crystal, space group, case, functional, remark, result
CaRhO3, "Cmcm, #63", "(001) surface, terminated by O over Rh and, on the other side, terminated by CaO over O", r2SCAN, -, surface energy γ̄ (mean of top and bottom surfaces) 1.57 J/m²; mean tensile surface stress τ (in-plane average) -0.3 N/m
rubidium phosphate, "Pnma, #62", "(010) surface, terminated by Rb over O, from the bulk band edges", HSE06, -, ionization potential 4.49 eV
TlFe2S2, "Cmcm, #63", "(150) surface, terminated by S over TlFe2", r2SCAN, -, surface formation energy 0.49 J/m²
Fe0.5Cr1.5B, "I4/mcm, #140", random alloy, r2SCAN, -, cell volume per atom 9.2 Å^3/atom
BaSi(PO4)2, "C2/m, #12", "vacancy on the O sublattice, 4i site at (0.32, 0, 0.88)", r2SCAN with HSE06 band edges, further charges may be stable, "E_ZPL (electron capture, initial charge +2) 4.44 eV; lattice reorganization energy λ (e⁻ capture, initial q = +2) 3.33 eV; ⟨ħω⟩ (e⁻ capture, initial q = +2) 22 meV; Huang–Rhys factor S (lower bound, electron capture, q = +2) 151.6; classical CC-diagram barrier to nonradiative electron trapping by a defect of charge +2 0.09 eV; vertical emission energy for radiative electron capture by the +2 state 1.12 eV"
CaIr2O6, "P-31m, #162", "(10-11) surface, terminated by O over O and Ir, from the bulk band edges", r2SCAN, -, E_vac − E_CBM 5.16 eV
bixbyite scandia, -, "Ni_i migration, neutral", RPA+ on HSE06's orbitals, this method missed its lab check, migration barrier in all three dimensions 0.78 eV
LaCr0.75V0.25O3, "Pnma, #62", random alloy, r2SCAN+U, -, cell volume per atom 11.9 Å^3/atom
SmCo2In, "Pmma, #51", "(101) surface, terminated by Sm over Co and, on the other side, terminated by Co over In", r2SCAN, -, surface energy γ̄ (mean of top and bottom surfaces) 1.39 J/m²; mean tensile surface stress τ (in-plane average) 1.7 N/m
Ga2Si2O7, P21/c, "Sn on Ga's site, in the growth that favours it most", r2SCAN with HSE06 band edges, -, formation energy with the Fermi level at midgap 0.23 eV
SrSn3Se4, "Cmmm, #65", "(010) surface, terminated by SrSnSe2 over Sn2Se2 and, on the other side, terminated by Sn2Se2 over SrSnSe2", r2SCAN+rVV10, -, surface energy γ̄ (mean of top and bottom surfaces) 0.36 J/m²; mean tensile surface stress τ (in-plane average) 0.2 N/m
ErTiGe, "P4/nmm, #129", "(101) surface, terminated by a half layer of Ge over Ti", r2SCAN, -, isotropic surface stress f (tensile positive) 0.7 N/m
BaPbSi2O6, "Cmcm, #63", "neutral vacancy on the Ba sublattice, Ba-rich growth conditions", r2SCAN, -, total magnetic moment change ΔM 2 Bohr magnetons
Mg2InPN4, "Pmn2_1, #31", "Zn-for-In substitution, atomic chemical potentials pinned by the products of host decomposition", r2SCAN with HSE06 band edges, further charges may be stable, formation energy with the Fermi level at midgap 0.73 eV
K4Er3ScO8, "R-3m, #166", -, r2SCAN, -, energy above the convex hull 11 meV atom⁻¹; ρ 5.72 g/cm3
TbErAg2Se4, Cmm2, "Tb on Er's site, in the growth that favours it most", r2SCAN with HSE06 band edges, -, ΔE_f(q = 0) with the Fermi energy at the VBM -0.02 eV
AgSnO(AsO4), C2/c, "(11-1) surface, ending in O over Sn, from the bulk band edges", HSE06, -, E_vac − E_CBM 4.89 eV
BaGaGe, P63/mmc, "(10-10) surface, ending in half a plane of Ba over GaGe", r2SCAN, -, E_vac − E_F 2.54 eV
wurtzite GaN, P63mc, Cd on Ga's site next to P on N's site, r2SCAN, Cd_Ga–P_N can rearrange into a lower defect, lowest energy found at a separation of 3.23 Å relative to the nearest-neighbor pair (charge state -1) -0.54 eV; lowest energy found at a separation of 3.73 Å relative to the nearest-neighbor pair (charge state -1) -0.33 eV; lowest energy found at a separation of 3.74 Å relative to the nearest-neighbor pair (charge state -1) -0.27 eV; lowest energy found at a separation of 4.54 Å relative to the nearest-neighbor pair (charge state -1) -0.13 eV
calcium tantalum oxynitride, "Pmc2_1, #26", "(100) surface, terminated by a half layer of CaO over O, from the bulk band edges", HSE06, -, ionization potential 5.03 eV
indium gallium zinc oxide, "R3m, #160", Co-for-In substitution, r2SCAN with HSE06 band edges, -, number of unpaired electrons in the +1 charge state 1; number of unpaired electrons in the 0 charge state 0.00; number of unpaired electrons in the -1 charge state 3
Sc8Ru2Ga, "Imm2, #44", "(010) surface, terminated by a half layer of Sc2Ga over Sc", r2SCAN, -, E_vac − E_F 3.08 eV
Ruddlesden–Popper Sr3Ti2O7, -, "Li-for-Sr substitution, site 4e, (x, y, z) = (0, 0, 0.18), μ limit with the lowest defect E_form", r2SCAN with HSE06 band edges, further charges may be stable, ΔE_f(q = +2) with the Fermi energy at the VBM 0.20 eV; ΔE_f(q = +1) with the Fermi energy at the VBM 1.17 eV; ΔE_f(q = -1) with the Fermi energy at the VBM 2.98 eV
Ga2AlSb3, "I-4m2, #119", Sb antisite on the Ga site, r2SCAN+rVV10 with HSE06 band edges, -, charge-state transition level (+2/+1) referenced to the VBM 0.33 eV; charge-state transition level (+2/+1) under the CBM 0.85 eV; charge-state transition level (+1/0) referenced to the VBM 0.76 eV; donor ionization energy (+1/0) 0.42 eV; acceptor ionization energy (0/-1) 1.17 eV; charge-state transition level (0/-1) under the CBM 0.01 eV
Ruddlesden-Popper dicalcium manganate, "I4_1/acd, #142", "(101) surface, terminated by O over CaO and Mn", r2SCAN+U, -, energy of filled surface states above the top of the valence band 0.56 eV; isotropic surface stress f (tensile positive) 0.5 N/m
Cd4TeSeS2, "I-42m, #121", "(001) surface, terminated by a half layer of Cd over 2 S, from the bulk band edges", r2SCAN+rVV10, -, E_vac − E_CBM 4.57 eV
zinc-blende ZnSe, -, "S_i migration, neutral", RPA+ on r2SCAN's orbitals, this method missed its lab check, migration barrier in all three dimensions 0.35 eV
Y2Se2S, "Immm, #71", "(101) surface, terminated by YSe over S, from the bulk band edges", HSE06, -, E_vac − E_CBM 3.05 eV
strontium gallate, "P2_1/c, #14", "Si-for-Ga substitution, 4e (0.26, 0.61, 0.93)", HSE06, further charges may be stable, charge-state transition level (+1/0) referenced to the VBM 4.53 eV; donor ionization energy (+1/0) 0.04 eV
ZnBe2S3, "Fdd2, #43", "F-for-S substitution, 16b site (0.02, 0.42, 0.62)", r2SCAN with HSE06 band edges, -, charge-state transition level (+1/-1) referenced to the VBM 2.69 eV; charge-state transition level (+1/-1) under the CBM 1.41 eV
Ba8PtAu2, "C2/m, #12", "(221) surface, terminated by Au over Ba", r2SCAN, -, surface formation energy 0.36 J/m²
Mg3ZnO4, "Cm, #8", "Cl-for-O substitution, 2a position (0.3, 0, 0.3), optimal growth conditions for forming this defect", r2SCAN with HSE06 band edges, -, ΔE_f(q = +1) with the Fermi energy at the VBM -1.94 eV; ΔE_f(q = 0) with the Fermi energy at the VBM 2.27 eV